Relaxed structures from a DFT study of the ligand transfer F* + SiF2Cl2 → Cl* + SiF3Cl, which hands Cl to a top Si atom (originally bonded to 3 O and 1 F) on α-cristobalite SiO2(101) with 4.9 F per nm²

They can include metastable forms and reference structures, such as a clean host or a free molecule. Learned potentials proposed many of the starting structures, and made any amorphous part.

A slab (Cl2F10H8O56Si33), relaxed in r2SCAN+rVV10 with the first 40 atoms held:
109
Lattice="12.8567 0 0 -2.0524 12.6918 0 0 0 25" pbc="T T F"
H 7.08 2.814 6
H 3.353 5.987 6
H -0.375 9.16 6
H 8.755 12.333 6
H 1.73 0.184 6.474
H 10.859 3.357 6.474
H 7.132 6.53 6.474
H 3.405 9.703 6.474
O 5.86 1.102 7.332
O 2.133 4.275 7.332
O 11.262 7.448 7.332
O 7.535 10.621 7.332
Si 6.589 2.542 7.355
Si 2.862 5.715 7.355
Si -0.866 8.888 7.355
Si 8.264 12.061 7.355
Si 2.254 0.295 7.843
O 9.267 0.518 7.774
Si 11.383 3.467 7.843
O 5.539 3.691 7.774
Si 7.656 6.64 7.843
O 1.812 6.864 7.774
Si 3.929 9.813 7.843
O 10.941 10.037 7.774
O 0 2.816 7.898
O 9.129 5.989 7.898
O 5.402 9.162 7.898
O 1.675 12.335 7.898
Si 5.232 0.017 8.345
O 2.383 1.84 8.29
Si 1.505 3.19 8.345
O 11.512 5.013 8.29
Si 10.634 6.363 8.345
O 7.785 8.186 8.29
Si 6.907 9.536 8.345
O 4.058 11.358 8.29
O 7.806 2.577 8.414
O 4.078 5.75 8.414
O 0.351 8.923 8.414
O 9.481 12.096 8.414
Si 9.104 1.719 8.845
Si 5.376 4.892 8.845
Si 1.649 8.065 8.843
Si 10.779 11.237 8.846
O 10.407 2.674 8.866
O 6.68 5.846 8.865
O 2.953 9.019 8.865
O -0.774 12.193 8.866
O 5.255 0.647 9.834
O 1.535 3.821 9.832
O 10.669 6.993 9.833
O 6.94 10.163 9.834
O 8.906 1.123 10.33
O 5.176 4.296 10.329
O 1.441 7.47 10.326
O 10.583 10.642 10.332
Si 4.717 0.362 11.329
O 0.264 2.097 11.321
Si 0.998 3.537 11.325
O 9.398 5.272 11.321
Si 10.129 6.712 11.326
O 5.681 8.435 11.33
Si 6.401 9.879 11.328
O 1.936 11.612 11.324
O -0.056 4.681 11.749
O 9.08 7.862 11.746
O 5.348 11.026 11.746
Si 9.526 1.268 11.817
O 3.66 1.499 11.763
Si 5.801 4.432 11.815
O 3.549 6.965 11.837
Si 2.074 7.614 11.807
Si -1.655 10.788 11.819
O 10.999 0.611 11.874
O 7.279 3.785 11.857
O -0.184 10.128 11.88
O 9.672 2.819 12.241
O 5.936 5.982 12.25
O 2.217 9.164 12.237
O -1.511 12.34 12.241
Si 12.505 0.983 12.305
Si 8.779 4.155 12.301
Si 5.046 7.319 12.303
Si 1.323 10.496 12.308
O 5.943 0.404 12.376
O 2.222 3.583 12.373
O 11.348 6.753 12.382
O 7.623 9.931 12.381
O 8.549 0.487 12.83
Si 3.515 2.727 12.805
O 4.844 3.628 12.824
Si -0.207 5.9 12.796
O 1.1 6.833 12.822
Si 8.92 9.075 12.801
O 10.226 10.011 12.836
Si 5.189 12.243 12.797
F 12.529 1.548 13.772
F 8.798 4.718 13.769
F 5.06 7.887 13.771
F 1.353 11.052 13.779
F -0.403 5.334 14.245
F 8.706 8.495 14.24
F 4.975 11.668 14.238
F 3.293 2.174 14.254
F 3.379 5.596 14.457
Cl 2.345 7.98 15.817
Si 3.114 6.129 15.918
F 4.5 6.175 16.645
Cl 1.896 4.842 16.848

A slab (Cl2F10H8O56Si33), relaxed in r2SCAN+rVV10 with the first 40 atoms held:
109
Lattice="12.8567 0 0 -2.0524 12.6918 0 0 0 25" pbc="T T F"
H 7.08 2.814 6
H 3.353 5.987 6
H -0.375 9.16 6
H 8.755 12.333 6
H 1.73 0.184 6.474
H 10.859 3.357 6.474
H 7.132 6.53 6.474
H 3.405 9.703 6.474
O 5.86 1.102 7.332
O 2.133 4.275 7.332
O 11.262 7.448 7.332
O 7.535 10.621 7.332
Si 6.589 2.542 7.355
Si 2.862 5.715 7.355
Si -0.866 8.888 7.355
Si 8.264 12.061 7.355
Si 2.254 0.295 7.843
O 9.267 0.518 7.774
Si 11.383 3.467 7.843
O 5.539 3.691 7.774
Si 7.656 6.64 7.843
O 1.812 6.864 7.774
Si 3.929 9.813 7.843
O 10.941 10.037 7.774
O 0 2.816 7.898
O 9.129 5.989 7.898
O 5.402 9.162 7.898
O 1.675 12.335 7.898
Si 5.232 0.017 8.345
O 2.383 1.84 8.29
Si 1.505 3.19 8.345
O 11.512 5.013 8.29
Si 10.634 6.363 8.345
O 7.785 8.186 8.29
Si 6.907 9.536 8.345
O 4.058 11.358 8.29
O 7.806 2.577 8.414
O 4.078 5.75 8.414
O 0.351 8.923 8.414
O 9.481 12.096 8.414
Si 9.104 1.719 8.845
Si 5.377 4.89 8.845
Si 1.649 8.065 8.845
Si 10.779 11.238 8.845
O 10.408 2.674 8.866
O 6.679 5.847 8.865
O 2.953 9.02 8.865
O -0.774 12.193 8.865
O 5.258 0.647 9.833
O 1.534 3.819 9.833
O 10.665 6.993 9.834
O 6.939 10.168 9.832
O 8.903 1.127 10.331
O 5.181 4.283 10.324
O 1.447 7.474 10.331
O 10.578 10.645 10.331
Si 4.699 0.384 11.323
O 0.223 2.123 11.321
Si 0.973 3.553 11.322
O 9.353 5.296 11.318
Si 10.103 6.727 11.322
O 5.616 8.482 11.317
Si 6.375 9.907 11.32
O 1.899 11.643 11.325
O 3.657 1.545 11.73
O -0.066 4.719 11.724
O 9.065 7.893 11.723
O 5.341 11.076 11.721
Si 9.509 1.289 11.822
Si 5.787 4.456 11.815
Si 2.053 7.636 11.822
Si -1.675 10.805 11.823
O 10.976 0.621 11.898
O 7.255 3.795 11.906
O 3.521 6.973 11.897
O -0.207 10.142 11.901
O 9.662 2.845 12.227
O 5.932 6.021 12.184
O 2.2 9.191 12.232
O -1.527 12.361 12.23
Si 12.485 1 12.31
Si 8.764 4.176 12.314
Si 5.034 7.345 12.297
Si 1.302 10.521 12.313
O 5.911 0.423 12.387
O 2.183 3.59 12.389
O 11.312 6.76 12.39
O 7.584 9.935 12.388
O 8.518 0.53 12.838
Si 3.495 2.75 12.794
O 4.796 3.692 12.825
Si -0.233 5.918 12.792
O 1.061 6.871 12.833
Si 8.894 9.091 12.794
O 10.191 10.042 12.835
Si 5.169 12.272 12.793
F 12.528 1.56 13.779
F 8.823 4.737 13.78
F 5.1 7.889 13.774
F 1.343 11.08 13.781
F 3.301 2.161 14.234
F -0.422 5.323 14.229
F 8.691 8.493 14.227
F 4.964 11.672 14.225
F 6.057 5.3 15.037
Cl 3.139 5.577 15.195
Si 4.931 5.501 16.114
F 5.194 6.865 16.835
Cl 5.017 4 17.437

A slab (Cl2F10H8O56Si33), relaxed in r2SCAN+rVV10 with the first 40 atoms held:
109
Lattice="12.8567 0 0 -2.0524 12.6918 0 0 0 25" pbc="T T F"
H 7.08 2.814 6
H 3.353 5.987 6
H -0.375 9.16 6
H 8.755 12.333 6
H 1.73 0.184 6.474
H 10.859 3.357 6.474
H 7.132 6.53 6.474
H 3.405 9.703 6.474
O 5.86 1.102 7.332
O 2.133 4.275 7.332
O 11.262 7.448 7.332
O 7.535 10.621 7.332
Si 6.589 2.542 7.355
Si 2.862 5.715 7.355
Si -0.866 8.888 7.355
Si 8.264 12.061 7.355
Si 2.254 0.295 7.843
O 9.267 0.518 7.774
Si 11.383 3.467 7.843
O 5.539 3.691 7.774
Si 7.656 6.64 7.843
O 1.812 6.864 7.774
Si 3.929 9.813 7.843
O 10.941 10.037 7.774
O 0 2.816 7.898
O 9.129 5.989 7.898
O 5.402 9.162 7.898
O 1.675 12.335 7.898
Si 5.232 0.017 8.345
O 2.383 1.84 8.29
Si 1.505 3.19 8.345
O 11.512 5.013 8.29
Si 10.634 6.363 8.345
O 7.785 8.186 8.29
Si 6.907 9.536 8.345
O 4.058 11.358 8.29
O 7.806 2.577 8.414
O 4.078 5.75 8.414
O 0.351 8.923 8.414
O 9.481 12.096 8.414
Si 9.104 1.719 8.845
Si 5.377 4.892 8.845
Si 1.649 8.065 8.845
Si 10.778 11.238 8.845
O 10.407 2.674 8.866
O 6.68 5.847 8.865
O 2.953 9.02 8.865
O -0.774 12.192 8.865
O 5.258 0.646 9.834
O 1.533 3.818 9.833
O 10.668 6.994 9.833
O 6.937 10.165 9.833
O 8.9 1.124 10.33
O 5.182 4.295 10.33
O 1.446 7.472 10.33
O 10.575 10.643 10.331
Si 4.702 0.369 11.322
O 0.231 2.103 11.31
Si 0.975 3.538 11.32
O 9.364 5.279 11.299
Si 10.107 6.714 11.318
O 5.632 8.456 11.312
Si 6.379 9.889 11.322
O 1.91 11.624 11.313
O 3.654 1.521 11.737
O -0.07 4.696 11.732
O 9.061 7.871 11.728
O 5.338 11.05 11.731
Si 9.509 1.276 11.82
Si 5.784 4.451 11.824
Si 2.053 7.626 11.822
Si -1.675 10.794 11.823
O 10.977 0.612 11.891
O 7.256 3.796 11.907
O 3.522 6.966 11.893
O -0.204 10.135 11.892
O 9.659 2.831 12.231
O 5.923 6.007 12.233
O 2.196 9.177 12.243
O -1.531 12.348 12.241
Si 12.485 0.991 12.307
Si 8.77 4.168 12.303
Si 5.031 7.341 12.308
Si 1.304 10.513 12.309
O 5.916 0.407 12.384
O 2.186 3.573 12.384
O 11.313 6.744 12.389
O 7.591 9.921 12.386
O 8.521 0.51 12.833
Si 3.494 2.73 12.797
O 4.799 3.668 12.824
Si -0.233 5.901 12.795
O 1.063 6.851 12.827
Si 8.897 9.073 12.794
O 10.197 10.018 12.832
Si 5.171 12.254 12.796
F 12.525 1.565 13.769
F 8.838 4.746 13.764
F 5.081 7.92 13.77
F 1.341 11.085 13.772
F 3.298 2.15 14.239
F -0.423 5.314 14.234
F 8.691 8.479 14.228
F 4.966 11.663 14.231
Cl 3.016 5.552 15.128
Cl 6.299 5.192 15.607
Si 4.475 5.106 16.443
F 4.23 3.667 17.008
F 4.405 6.118 17.636
